Simulation summary

ωB97M-V//ωB97X-D3(BJ) run on gaseous HNSi, name: iminosilylene finished: N 2p character of the vertically ionized orbital = 77 %, Si 3p character of the vertically ionized orbital = 21 %, root-mean-square radius of the orbital emptied on vertical ionisation = 1.2 angstrom
ωB97M-V//ωB97X-D3(BJ) run on gaseous GaCl2(Me-amd), name: dichloro(N,N'-dimethylacetamidinato)gallium finished: N 2p character of the vertically ionized orbital = 86 %, H 1s character of the vertically ionized orbital = 10 %, root-mean-square radius of the orbital emptied on vertical ionisation = 1.8 angstrom
ωB97M-V//ωB97X-D3(BJ) run on gaseous AlCl2(NH2), name: amidodichloroaluminium finished: N 2p character of the vertically ionized orbital = 89 %, Cl 3p character of the vertically ionized orbital = 7 %, root-mean-square radius of the orbital emptied on vertical ionisation = 1.3 angstrom
ωB97M-V//ωB97X-D3(BJ) run on gaseous Zn(NCO)2, name: bis(isocyanato)zinc finished: N 2p character of the vertically ionized orbital = 58 %, O 2p character of the vertically ionized orbital = 35 %, root-mean-square radius of the orbital emptied on vertical ionisation = 2.9 angstrom
ωB97M-V//ωB97X-D3(BJ) run on gaseous ZrF4(NMe3), name: tetrafluoro(trimethylamine)zirconium finished: N 2p character of the vertically ionized orbital = 56 %, H 1s character of the vertically ionized orbital = 21 %, C 2p character of the vertically ionized orbital = 10 %, F 2p character of the vertically ionized orbital = 4 %, root-mean-square radius of the orbital emptied on vertical ionisation = 1.7 angstrom
ωB97M-V//ωB97X-D3(BJ) run on gaseous Ge(NHMe)4, name: tetrakis(methylamino)germane finished: N 2p character of the vertically ionized orbital = 85 %, H 1s character of the vertically ionized orbital = 11 %, root-mean-square radius of the orbital emptied on vertical ionisation = 2.1 angstrom
ωB97M-V//ωB97X-D3(BJ) run on gaseous NCO, name: the neutral radical of the isocyanato ligand finished: N 2p character of the vertically ionized orbital = 59 %, O 2p character of the vertically ionized orbital = 32 %, C 2p character of the vertically ionized orbital = 7 %, root-mean-square radius of the orbital emptied on vertical ionisation = 1.4 angstrom
ωB97M-V//ωB97X-D3(BJ) run on gaseous TiCl4(NMe3), name: tetrachloro(trimethylamine)titanium finished: N 2p character of the vertically ionized orbital = 46 %, Cl 3p character of the vertically ionized orbital = 27 %, H 1s character of the vertically ionized orbital = 14 %, C 2p character of the vertically ionized orbital = 6 %, root-mean-square radius of the orbital emptied on vertical ionisation = 2.3 angstrom
ωB97M-V//ωB97X-D3(BJ) run on gaseous SiH3(dmae), name: (2-dimethylaminoethoxy)silane finished: N 2p character of the vertically ionized orbital = 58 %, H 1s character of the vertically ionized orbital = 28 %, C 2p character of the vertically ionized orbital = 6 %, root-mean-square radius of the orbital emptied on vertical ionisation = 1.9 angstrom
ωB97M-V//ωB97X-D3(BJ) run on gaseous NFCl, name: chlorofluoronitrogen finished: N 2p character of the vertically ionized orbital = 60 %, Cl 3p character of the vertically ionized orbital = 26 %, F 2p character of the vertically ionized orbital = 12 %, root-mean-square radius of the orbital emptied on vertical ionisation = 1.3 angstrom
ωB97M-V//ωB97X-D3(BJ) run on gaseous MgH(NH2), name: amidohydridomagnesium finished: N 2p character of the vertically ionized orbital = 98 %, root-mean-square radius of the orbital emptied on vertical ionisation = 1.1 angstrom
ωB97M-V//ωB97X-D3(BJ) run on gaseous SiCl3(Me-amd), name: trichloro(N,N'-dimethylacetamidinato)silane finished: N 2p character of the vertically ionized orbital = 82 %, H 1s character of the vertically ionized orbital = 11 %, root-mean-square radius of the orbital emptied on vertical ionisation = 1.8 angstrom
ωB97M-V//ωB97X-D3(BJ) run on gaseous TaF4(NCO), name: tetrafluoro(isocyanato)tantalum finished: N 2p character of the vertically ionized orbital = 55 %, O 2p character of the vertically ionized orbital = 32 %, F 2p character of the vertically ionized orbital = 8 %, root-mean-square radius of the orbital emptied on vertical ionisation = 1.7 angstrom
ωB97M-V//ωB97X-D3(BJ) run on gaseous SiMe2(NH2)2, name: diaminodimethylsilane finished: N 2p character of the vertically ionized orbital = 64 %, C 2p character of the vertically ionized orbital = 26 %, root-mean-square radius of the orbital emptied on vertical ionisation = 2.0 angstrom
ωB97M-V//ωB97X-D3(BJ) run on gaseous Cu(NH2), name: amidocopper finished: N 2p character of the vertically ionized orbital = 72 %, Cu 3d character of the vertically ionized orbital = 14 %, Cu 4s character of the vertically ionized orbital = 8 %, root-mean-square radius of the orbital emptied on vertical ionisation = 1.4 angstrom
ωB97M-V//ωB97X-D3(BJ) run on gaseous CH2FCN, name: fluoroacetonitrile finished: N 2p character of the vertically ionized orbital = 44 %, C 2p character of the vertically ionized orbital = 35 %, H 1s character of the vertically ionized orbital = 11 %, F 2p character of the vertically ionized orbital = 7 %, root-mean-square radius of the orbital emptied on vertical ionisation = 1.6 angstrom
ωB97M-V//ωB97X-D3(BJ) run on gaseous HfCl2(NH2)2, name: diamidodichlorohafnium finished: N 2p character of the vertically ionized orbital = 80 %, Cl 3p character of the vertically ionized orbital = 12 %, Hf 5d character of the vertically ionized orbital = 6 %, root-mean-square radius of the orbital emptied on vertical ionisation = 1.6 angstrom
ωB97M-V//ωB97X-D3(BJ) run on gaseous P(NMe2)3, name: tris(dimethylamino)phosphine finished: N 2p character of the vertically ionized orbital = 48 %, P 3p character of the vertically ionized orbital = 24 %, H 1s character of the vertically ionized orbital = 10 %, P 3s character of the vertically ionized orbital = 8 %, C 2p character of the vertically ionized orbital = 5 %, root-mean-square radius of the orbital emptied on vertical ionisation = 1.8 angstrom
ωB97M-V//ωB97X-D3(BJ) run on gaseous iPrNH2, name: isopropylamine finished: N 2p character of the vertically ionized orbital = 72 %, H 1s character of the vertically ionized orbital = 13 %, C 2p character of the vertically ionized orbital = 7 %, N 2s character of the vertically ionized orbital = 5 %, root-mean-square radius of the orbital emptied on vertical ionisation = 1.4 angstrom
ωB97M-V//ωB97X-D3(BJ) run on gaseous SiMe3(dmae), name: (2-dimethylaminoethoxy)trimethylsilane finished: N 2p character of the vertically ionized orbital = 64 %, H 1s character of the vertically ionized orbital = 21 %, C 2p character of the vertically ionized orbital = 7 %, root-mean-square radius of the orbital emptied on vertical ionisation = 1.6 angstrom
ωB97M-V//ωB97X-D3(BJ) run on gaseous InH2(NEtMe), name: (ethylmethylamido)dihydridoindium finished: N 2p character of the vertically ionized orbital = 71 %, H 1s character of the vertically ionized orbital = 18 %, In 5p character of the vertically ionized orbital = 7 %, root-mean-square radius of the orbital emptied on vertical ionisation = 1.5 angstrom
ωB97M-V//ωB97X-D3(BJ) run on gaseous Li(Me-amd), name: (N,N'-dimethylacetamidinato)lithium finished: N 2p character of the vertically ionized orbital = 87 %, H 1s character of the vertically ionized orbital = 10 %, root-mean-square radius of the orbital emptied on vertical ionisation = 1.8 angstrom
ωB97M-V//ωB97X-D3(BJ) run on gaseous HNMe2, name: dimethylamine finished: N 2p character of the vertically ionized orbital = 71 %, H 1s character of the vertically ionized orbital = 18 %, N 2s character of the vertically ionized orbital = 5 %, C 2p character of the vertically ionized orbital = 4 %, root-mean-square radius of the orbital emptied on vertical ionisation = 1.4 angstrom
ωB97M-V//ωB97X-D3(BJ) run on gaseous InCl2(NSi2H6), name: dichloro(disilylamido)indium finished: N 2p character of the vertically ionized orbital = 67 %, H 1s character of the vertically ionized orbital = 26 %, root-mean-square radius of the orbital emptied on vertical ionisation = 1.8 angstrom
ωB97M-V//ωB97X-D3(BJ) run on gaseous HfCl(NMe2)3, name: chlorotris(dimethylamido)hafnium finished: N 2p character of the vertically ionized orbital = 67 %, H 1s character of the vertically ionized orbital = 17 %, Hf 5d character of the vertically ionized orbital = 8 %, root-mean-square radius of the orbital emptied on vertical ionisation = 1.6 angstrom
ωB97M-V//ωB97X-D3(BJ) run on gaseous CF3NF2, name: pentafluoromethylamine finished: N 2p character of the vertically ionized orbital = 46 %, F 2p character of the vertically ionized orbital = 41 %, N 2s character of the vertically ionized orbital = 8 %, root-mean-square radius of the orbital emptied on vertical ionisation = 1.3 angstrom
ωB97M-V//ωB97X-D3(BJ) run on gaseous B(NHMe)3, name: tris(methylamino)borane finished: N 2p character of the vertically ionized orbital = 86 %, H 1s character of the vertically ionized orbital = 11 %, root-mean-square radius of the orbital emptied on vertical ionisation = 1.9 angstrom
ωB97M-V//ωB97X-D3(BJ) run on gaseous AsCl2(NEtMe), name: dichloro(ethylmethylamino)arsine finished: N 2p character of the vertically ionized orbital = 66 %, H 1s character of the vertically ionized orbital = 13 %, Cl 3p character of the vertically ionized orbital = 9 %, C 2p character of the vertically ionized orbital = 6 %, root-mean-square radius of the orbital emptied on vertical ionisation = 1.7 angstrom
ωB97M-V//ωB97X-D3(BJ) run on gaseous InMe2(NHtBu), name: (tert-butylamido)dimethylindium finished: N 2p character of the vertically ionized orbital = 78 %, C 2p character of the vertically ionized orbital = 9 %, In 5p character of the vertically ionized orbital = 6 %, root-mean-square radius of the orbital emptied on vertical ionisation = 1.5 angstrom
ωB97M-V//ωB97X-D3(BJ) run on gaseous Ge(NMe2)3, name: tris(dimethylamido)germanium finished: N 2p character of the vertically ionized orbital = 41 %, Ge 4p character of the vertically ionized orbital = 27 %, Ge 4s character of the vertically ionized orbital = 16 %, H 1s character of the vertically ionized orbital = 7 %, C 2p character of the vertically ionized orbital = 4 %, root-mean-square radius of the orbital emptied on vertical ionisation = 2.1 angstrom
ωB97M-V//ωB97X-D3(BJ) run on gaseous WF5(NHtBu), name: (tert-butylamido)pentafluorotungsten finished: N 2p character of the vertically ionized orbital = 56 %, C 2p character of the vertically ionized orbital = 16 %, W 5d character of the vertically ionized orbital = 12 %, F 2p character of the vertically ionized orbital = 11 %, root-mean-square radius of the orbital emptied on vertical ionisation = 1.7 angstrom
ωB97M-V//ωB97X-D3(BJ) run on gaseous SiH3(NEtMe), name: (ethylmethylamino)silane finished: N 2p character of the vertically ionized orbital = 68 %, H 1s character of the vertically ionized orbital = 21 %, C 2p character of the vertically ionized orbital = 8 %, root-mean-square radius of the orbital emptied on vertical ionisation = 1.6 angstrom